Simulation summary

DFT-r2SCAN predicts that Ta3CP (space group Cmcm) has a computed band gap Eg of 0.00 eV. DFT-r2SCAN gives Sr2RhAu3Ga4 (space group P-4m2) a ħω_p of 4.51 eV, a √⟨v_F²⟩ of 5.68 ×10⁵ m/s, a product of resistivity and mean free path of 14.6 ×10⁻¹⁶ Ω m², a lowest plasma frequency ωp of 2.54 eV, a maximum plasma frequency of 5.23 eV and a ρ × λ (best axis) of 10.9 ×10⁻¹⁶ Ω m².